Simulation summary

Crystal, Case, Functional, Remark, Result
O_N at the 180° domain wall parallel to (21-30) in hexagonal wurtzite AlN, "inversion domain boundary (IDB*) stepping via migration of its kinks, kink spacing 2½ cells, -2% biaxial strain normal to the polar axis, q = +1, 81 Å² of wall per defect", r²SCAN+rVV10, "not checked against measurements; uncorrected for its images' field, which can attract the wall", "binding energy of the defect to the domain wall, positive for attraction 0.162 eV; abs(ΔE) between the two domains 0.000 eV"
Sm(Hf) substitutional point defect at the 180° domain wall with (010) wall plane in FE orthorhombic Pca2_1 Hf0.5Zr0.5O2, "with tetragonal displacements inverted across the wall and no slip of the polar layers, giving local Pbca order, alternating cation planes normal to c, charge state -1, defect occupying (0, 0, 0) in reduced coordinates of the nonpolar parent, 53 Å² of wall per defect", HSE06 on r²SCAN+rVV10 geometries, "not checked against measurements; uncorrected for its images' field, which can attract the wall", "binding energy of the defect to the domain wall, positive for attraction 0.063 eV; abs(ΔE) between the two domains 0.000 eV"
Yb in place of Al at the 180° domain wall on (10-10) in wurtzite AlN, "the zigzag inversion boundary IDB*, charge 0, one defect per 185 Å² of wall", LDA on r²SCAN+rVV10 geometries, not checked against measurements, "binding energy of the defect to the domain wall, positive for attraction 0.074 eV; abs(ΔE) between the two domains 0.000 eV"
Ca_Ba at the 180° domain wall parallel to (100) in the tetragonal phase of BaTiO3, "strained to match SrTiO3 in a and b, defect carrying charge 0 at (0, 0, 0) in units of the non-polar parent's lattice vectors, sheet density of one defect per 65 Å² of wall", r²SCAN+rVV10, not checked against measurements; the defect partly reverses its neighbours, "binding energy of the defect to the domain wall, positive for attraction 0.000 eV; abs(ΔE) between the two domains 0.000 eV"
K_Ba at the 180° domain wall parallel to (100) in the tetragonal phase of BaTiO3, "strained to match SrTiO3 in a and b, defect carrying charge -1 at (0, 0, 0) in units of the non-polar parent's lattice vectors, sheet density of one defect per 65 Å² of wall", PBEsol on r²SCAN+rVV10 geometries, "not checked against measurements; uncorrected for its images' field, which can attract the wall", "binding energy of the defect to the domain wall, positive for attraction 0.002 eV; abs(ΔE) between the two domains 0.000 eV"
Si(Hf) substitutional point defect at the 180° domain wall with (010) wall plane in FE orthorhombic Pca2_1 Hf0.5Zr0.5O2, "with the tetragonal pattern kept and the polar layers in register, cations ordered in planes that alternate along c, at +1% biaxial strain across the polar axis, charge 0, defect at (0, 0, 0) of the non-polar parent's cell, one defect per 53 Å² of wall", r²SCAN+rVV10, not checked against measurements; the defect partly reverses its neighbours; the wall slides freely from some places, "binding energy of the defect to the domain wall, positive for attraction 0.840 eV"
polar orthorhombic Pca2₁ HfO2 with Al on an Hf site paired with a vacant O site at the 180° domain wall on (110), "with the tetragonal pattern reversed and the polar layers in register, charge +1, defect at (0, 0, 0) and (0.25, -0.25, 0.25) of the non-polar parent's cell, 3-fold O site, one defect per 73 Å² of wall", r²SCAN+rVV10, "not checked against measurements; uncorrected for its images' field, which can attract the wall", "binding energy of the defect to the domain wall, positive for attraction 0.782 eV; abs(ΔE) between the two domains 0.000 eV"
N in place of O at the 180° domain wall on (100) in polar orthorhombic (Pca21) ZrO2, "with the tetragonal pattern reversed and the polar layers in register, charge -1, defect at (0.25, 0.25, 0.25) of the non-polar parent's cell, 4-fold O site, one defect per 51 Å² of wall", LDA on r²SCAN+rVV10 geometries, "not checked against measurements; uncorrected for its images' field, which can attract the wall", "binding energy of the defect to the domain wall, positive for attraction -0.005 eV; abs(ΔE) between the two domains 0.002 eV"
wz-AlN with V_N at the 180° DW on (21-30), "inversion domain boundary (IDB*) stepping via migration of its kinks, kink spacing 2½ cells, -2% biaxial strain normal to the polar axis, q = +1, 81 Å² of wall per defect", r²SCAN+rVV10, "not checked against measurements; uncorrected for its images' field, which can attract the wall", "binding energy of the defect to the domain wall, positive for attraction 0.283 eV; abs(ΔE) between the two domains 0.000 eV"
Al in place of Zr at the 180° domain wall on (010) in polar orthorhombic (Pca21) ZrO2, "with the tetragonal pattern reversed and the polar layers in register, which is locally Pbca, charge -1, defect at (0, 0, 0) of the non-polar parent's cell, one defect per 54 Å² of wall", r²SCAN+rVV10, "not checked against measurements; uncorrected for its images' field, which can attract the wall", "binding energy of the defect to the domain wall, positive for attraction 0.012 eV; abs(ΔE) between the two domains 0.004 eV"
proton bound to O at the 180° domain wall on (11-20) in R3c LiTaO3, "Y wall, defect charged +1, at (0.625, 0.875, 0.25) of the rhombohedral cell of the unpolarized parent, 81 Å² of wall for each defect", LDA on r²SCAN+rVV10 geometries, "not checked against measurements; the defect changes its form as the wall passes; uncorrected for its images' field, which can attract the wall", "binding energy of the defect to the domain wall, positive for attraction 0.094 eV; abs(ΔE) between the two domains 0.017 eV"
Zr(Hf) substitutional point defect at the 180° domain wall with (010) wall plane in FE orthorhombic Pca2_1 Hf0.5Zr0.5O2, "with the tetragonal pattern kept and the polar layers in register, cations ordered in planes that alternate along c, at -2% biaxial strain across the polar axis, charge 0, defect at (0, 0, 0) of the non-polar parent's cell, one defect per 53 Å² of wall", r²SCAN on r²SCAN+rVV10 geometries, not checked against measurements, "binding energy of the defect to the domain wall, positive for attraction 0.072 eV; abs(ΔE) between the two domains 0.001 eV"
Si_Al at the 180° domain wall parallel to (10-10) in hexagonal wurtzite AlN, "IDB* (zigzag), biaxial (0001) strain of +2%, defect charge state +1, areal density on the wall 1/(93 Å²)", HSE06 on r²SCAN+rVV10 geometries, "not checked against measurements; uncorrected for its images' field, which can attract the wall", "binding energy of the defect to the domain wall, positive for attraction 0.079 eV; abs(ΔE) between the two domains 0.000 eV"
Sr in place of Hf at the 180° domain wall on (010) in polar orthorhombic (Pca21) Hf0.5Zr0.5O2, "with the tetragonal pattern kept and the polar layers in register, cations ordered in planes that alternate along c, charge -2, defect at (0, 0, 0) of the non-polar parent's cell, one defect per 53 Å² of wall", r²SCAN on r²SCAN+rVV10 geometries, "not checked against measurements; the wall slides freely from some places; the wall is held partway through a step, so it depends on the defects' spacing; uncorrected for its images' field, which can attract the wall", "binding energy of the defect to the domain wall, positive for attraction 0.166 eV"
proton bound to O at the 180° domain wall on (100) in tetragonal PbTiO3, "strained to match SrTiO3 in a and b, defect carrying charge +1 at (0, 0.5, 0.5) in units of the non-polar parent's lattice vectors, sheet density of one defect per 65 Å² of wall", r²SCAN on r²SCAN+rVV10 geometries, "not checked against measurements; uncorrected for its images' field, which can attract the wall", "binding energy of the defect to the domain wall, positive for attraction 0.207 eV; abs(ΔE) between the two domains 0.000 eV"
Si_Ga at the 180° domain wall parallel to (21-30) in hexagonal wurtzite GaN, "IDB* wall with one kink per 2.5 unit cells, moving by kink propagation, q = +1, wall area per defect 87 Å²", r²SCAN on r²SCAN+rVV10 geometries, "not checked against measurements; uncorrected for its images' field, which can attract the wall", "binding energy of the defect to the domain wall, positive for attraction 0.188 eV; abs(ΔE) between the two domains 0.000 eV"
La in place of Hf paired with a vacancy of O at the 180° domain wall on (100) in polar orthorhombic (Pca21) HfO2, "with the tetragonal pattern reversed and the polar layers in register, charge +1, defect at (0, 0, 0) and (0.25, -0.25, -0.25) of the non-polar parent's cell, 3-fold O site, one defect per 51 Å² of wall", HSE06 on r²SCAN+rVV10 geometries, "not checked against measurements; the wall slides freely from some places; the wall is held partway through a step, so it depends on the defects' spacing; uncorrected for its images' field, which can attract the wall", "binding energy of the defect to the domain wall, positive for attraction 1.021 eV"
polar orthorhombic Pca2₁ Hf0.5Zr0.5O2 with Al on an Hf site paired with a vacant O site at the 180° domain wall on (010), "polar layers in register with no change of tetragonal pattern, alternating cation planes normal to c, complex with q = +1 at (0, 0, 0) and (-0.25, -0.25, -0.25) referred to the non-polar parent cell, O site in 3-fold coordination, domain boundary area of 53 Å² per complex", PBEsol on r²SCAN+rVV10 geometries, "not checked against measurements; the defect partly reverses its neighbours; the wall slides freely from some places; uncorrected for its images' field, which can attract the wall", "binding energy of the defect to the domain wall, positive for attraction 0.843 eV"
Y(Hf) substitutional point defect at the 180° domain wall with (110) wall plane in FE orthorhombic Pca2_1 HfO2, "with the tetragonal pattern reversed and the polar layers in register, charge -1, defect at (0, 0, 0) of the non-polar parent's cell, one defect per 73 Å² of wall", r²SCAN+rVV10, "not checked against measurements; uncorrected for its images' field, which can attract the wall", "binding energy of the defect to the domain wall, positive for attraction 0.049 eV; abs(ΔE) between the two domains 0.001 eV"
tetragonal PbTiO3 with Ca replacing Pb at a head-to-tail 90° (101) domain wall, "charge state 0, defect at fractional coordinates (0, 0, 0) of the nonpolar parent cell, one defect per 89 Å² of domain wall", LDA on r²SCAN+rVV10 geometries, not checked against measurements, "binding energy of the defect to the domain wall, positive for attraction 0.005 eV; abs(ΔE) between the two domains 0.005 eV"
a proton bound to O at the 180° domain wall on (010) in polar orthorhombic (Pca21) ZrO2, "with the tetragonal pattern reversed and the polar layers in register, which is locally Pbca, charge +1, defect at (0.25, 0.75, 0.25) of the non-polar parent's cell, 3-fold O site, one defect per 54 Å² of wall", PBEsol on r²SCAN+rVV10 geometries, "not checked against measurements; uncorrected for its images' field, which can attract the wall", "binding energy of the defect to the domain wall, positive for attraction 0.018 eV; abs(ΔE) between the two domains 0.001 eV"
B_Al at the 180° domain wall parallel to (21-30) in hexagonal wurtzite AlN, "IDB* wall with one kink per 2.5 unit cells, moving by kink propagation, q = 0, wall area per defect 82 Å²", PBEsol on r²SCAN+rVV10 geometries, not checked against measurements, "binding energy of the defect to the domain wall, positive for attraction 0.199 eV; abs(ΔE) between the two domains 0.000 eV"
V_O at the 180° domain wall parallel to (110) in the polar orthorhombic Pca2₁ phase of HfO2, "with the tetragonal pattern reversed and the polar layers in register, charge 0, defect at (0.25, 0.75, 0.25) of the non-polar parent's cell, 3-fold O site, one defect per 73 Å² of wall", LDA on r²SCAN+rVV10 geometries, not checked against measurements, "binding energy of the defect to the domain wall, positive for attraction 0.306 eV; abs(ΔE) between the two domains 0.001 eV"
Sc in place of Al paired with Sc in place of Al at the 180° domain wall on (10-10) in wurtzite AlN, "the zigzag inversion boundary IDB*, charge 0, defect at (0.333, 0.667, 0) and (-0.667, -0.333, 0) of the non-polar parent's cell, one defect per 185 Å² of wall", r²SCAN on r²SCAN+rVV10 geometries, not checked against measurements, "binding energy of the defect to the domain wall, positive for attraction 0.068 eV; abs(ΔE) between the two domains 0.000 eV"
Y in place of Al at the 180° domain wall on (10-10) in wurtzite AlN, "the zigzag inversion boundary IDB*, at +4% biaxial strain across the polar axis, charge 0, one defect per 94 Å² of wall", LDA on r²SCAN+rVV10 geometries, not checked against measurements, "binding energy of the defect to the domain wall, positive for attraction 0.205 eV; abs(ΔE) between the two domains 0.000 eV"
Fe in place of Ti paired with a vacancy of O at the head-to-tail 90° domain wall on (101) in tetragonal PbTiO3, "charge +1, defect at (0.5, 0.5, 0.5) and (0.5, 0.5, 0) of the non-polar parent's cell, one defect per 89 Å² of wall", PBEsol on r²SCAN+rVV10 geometries, "not checked against measurements; the periodic cell distorts the wall's potential step; uncorrected for its images' field, which can attract the wall", "binding energy of the defect to the domain wall, positive for attraction 0.237 eV; abs(ΔE) between the two domains 0.122 eV"
H(O) substitutional point defect at the 180° domain wall with (010) wall plane in FE orthorhombic Pca2_1 HfO2, "reversal of the tetragonal pattern with no offset of the polar layers, giving a local Pbca motif, +1 charge state, defect at (0.25, 0.75, 0.25) referred to the nonpolar parent lattice, oxygen site with 3-fold coordination, wall coverage of one defect per 53 Å²", LDA on r²SCAN+rVV10 geometries, "not checked against measurements; uncorrected for its images' field, which can attract the wall", "binding energy of the defect to the domain wall, positive for attraction 0.001 eV; abs(ΔE) between the two domains 0.000 eV"
polar orthorhombic Pca2₁ ZrO2 with Y on an Zr site paired with a vacant O site at the 180° domain wall on (100), "with the tetragonal pattern reversed and the polar layers in register, charge +1, defect at (0, 0, 0) and (-0.25, -0.25, 0.25) of the non-polar parent's cell, 3-fold O site, one defect per 51 Å² of wall", LDA on r²SCAN+rVV10 geometries, "not checked against measurements; the wall slides freely from some places; the wall is held partway through a step, so it depends on the defects' spacing; uncorrected for its images' field, which can attract the wall", "binding energy of the defect to the domain wall, positive for attraction 0.958 eV"
Mg_Al at the 180° domain wall parallel to (10-10) in hexagonal wurtzite AlN, "IDB* (zigzag), biaxial (0001) strain of +4%, defect charge state -1, areal density on the wall 1/(94 Å²)", r²SCAN on r²SCAN+rVV10 geometries, "not checked against measurements; uncorrected for its images' field, which can attract the wall", "binding energy of the defect to the domain wall, positive for attraction 0.132 eV; abs(ΔE) between the two domains 0.000 eV"
a proton bound to N at the 180° domain wall on (21-30) in wurtzite GaN, "an IDB* with a kink every 2½ cells, whose step moves those kinks, charge +1, one defect per 87 Å² of wall", LDA on r²SCAN+rVV10 geometries, "not checked against measurements; uncorrected for its images' field, which can attract the wall", "binding energy of the defect to the domain wall, positive for attraction 0.589 eV; abs(ΔE) between the two domains 0.000 eV"
"wurtzite AlN with Y on an Al site and O on an N site, paired, at the 180° domain wall on (10-10)", "zigzag-type inversion domain wall (IDB*), charge +1, defect occupying (0.333, 0.667, 0) and (0.333, 0.667, -0.5) of the non-polar reference cell, one per 93 Å² of wall", LDA on r²SCAN+rVV10 geometries, "not checked against measurements; uncorrected for its images' field, which can attract the wall", "binding energy of the defect to the domain wall, positive for attraction 0.004 eV; abs(ΔE) between the two domains 0.396 eV"
Ti in place of Al at the 180° domain wall on (10-10) in wurtzite AlN, "the zigzag inversion boundary IDB*, charge +1, one defect per 93 Å² of wall", r²SCAN on r²SCAN+rVV10 geometries, "not checked against measurements; uncorrected for its images' field, which can attract the wall", "binding energy of the defect to the domain wall, positive for attraction 0.061 eV; abs(ΔE) between the two domains 0.000 eV"